{"formula": "Bi4Sb2Te9", "sg": "Cm", "xc": "HSE06+D3(BJ)", "calculated lowest direct band-gap energy E_dir [eV]": 0.696}
{"formula": "ordered NaTa₀.₂₅Nb₀.₇₅N₂", "sg": "P4̄", "xc": "SevenNet-l3i5 (machine-learned potential)", "Voigt–Reuss–Hill shear modulus [GPa]": 30.63, "E_VRH [GPa]": 80.00, "elastic tensor component C11 [GPa]": 107.3, "elastic tensor component C12 [GPa]": 44.46, "elastic tensor component C13 [GPa]": 55.81, "elastic tensor component C33 [GPa]": 91.72}
{"formula": "CoRh3Bi4P4", "sg": "P1", "case": "-3% biaxial strain in the (100) plane, other dimensions held", "xc": "DFT-PBEsol", "strain energy per atom [meV atom⁻¹]": 34.23, "average in-plane normal stress (+ tensile, − compressive) [GPa]": -10.31}
{"formula": "tantalum digermanide", "sg": "I4/mmm", "xc": "hybrid DFT (HSE06)", "formation enthalpy [eV per atom]": -0.22}
{"formula": "CsFeSb", "sg": "P4/nmm", "case": "at 2 GPa", "xc": "mBEEF", "electronic density of states near the Fermi level (within about 0.2 eV) [states/eV per atom]": 0.510, "maximum spin magnetic moment on a single atom [μ_B]": 2.897}
{"formula": "TaMo₁₅", "sg": "Pm3̄m", "case": "+0.5% biaxial strain in the (001) plane", "xc": "DFT (r2SCAN)", "electronic density of states near the Fermi level (within about 0.4 eV) [states/eV per atom]": 0.567, "strain energy per atom [meV atom⁻¹]": 1.430, "average in-plane normal stress (+ tensile, − compressive) [GPa]": 2.849}
{"formula": "W₄Ta₃ReSn₄", "sg": "Amm2", "xc": "DFT (r2SCAN)", "electronic density of states near the Fermi level (within about 0.4 eV) [states/eV per atom]": 0.499}
{"formula": "layered hexagonal MgMoN₂", "xc": "OFR2", "formation enthalpy [eV per atom]": -1.12}